DFT results

- orthorhombic HgZn2AsI3 (Pmm2): r²SCAN+rVV10 total magnetic moment per atom 0.00 μB/atom
- trigonal BaLaY3Si3O13 (P-3): r2SCAN total magnetic moment per atom 0.00 μB/atom
- tetragonal MoGa5 (I4/mcm): r2SCAN total magnetic moment per atom 0.00 μB/atom
- Pa2PbC (P4/nmm): r2SCAN total magnetic moment per atom 0.00 μB/atom
- cubic Sc2Pt2BiSb (F-43m): HSE06 total magnetic moment per atom 0.00 μB/atom
- monoclinic MgTi2Ta2N6 (C2/m): r2SCAN total magnetic moment per atom 0.00 μB/atom
- orthorhombic Li5MgPd3GeSb2 (Imm2): r²SCAN+rVV10 total magnetic moment per atom 0.00 μB/atom
- orthorhombic ZrSnO4 (Cmmm): r2SCAN total magnetic moment per atom 0.00 μB/atom
- CdGa2SiAs4 (I-42m): r²SCAN+rVV10 total magnetic moment per atom 0.00 μB/atom
- rhombohedral TlPbF3 (R3m): r²SCAN+rVV10 total magnetic moment per atom 0.00 μB/atom
- monoclinic Ti4Ta2C5 (C2/m): r2SCAN total magnetic moment per atom 0.00 μB/atom
- tetragonal AcMg2Ag4 (I4/mmm): r2SCAN total magnetic moment per atom 0.00 μB/atom
- monoclinic ZnBe4(CN2)5 (C2): r²SCANh total magnetic moment per atom 0.00 μB/atom
- CoCrO3 (R3c): r2SCAN total magnetic moment per atom 0.60 μB/atom
- tetragonal NH4In8(PH4)I10 (P-4): r²SCAN+rVV10 total magnetic moment per atom 0.00 μB/atom
- orthorhombic AsOCl (P2_12_12_1): r²SCAN+D4 total magnetic moment per atom 0.00 μB/atom
- monoclinic BaSr3Er2Nb2O12 (Cm): r²SCAN+rVV10 (remark: 4f moments left out) total magnetic moment per atom 0.00 μB/atom
- GaAlTe5 (Cm): r²SCAN+rVV10 total magnetic moment per atom 0.00 μB/atom
- Mo3Te2Se4 (C2/c): r²SCAN+rVV10 total magnetic moment per atom 0.00 μB/atom
- cubic Lu3Au3Bi4 (I-43d): r²SCAN+rVV10 total magnetic moment per atom 0.00 μB/atom
- rhombohedral Cs2NaPd3IrTe6 (R-3m): r²SCAN+rVV10 total magnetic moment per atom 0.00 μB/atom
- orthorhombic Ag2PdPtS4 (Pbam): HSE06 total magnetic moment per atom 0.00 μB/atom
- cubic Sr8Ni7H24 (Pm-3m): r2SCAN total magnetic moment per atom 0.00 μB/atom
- orthorhombic Ge11S14 (Amm2): r²SCAN+D4 total magnetic moment per atom 0.00 μB/atom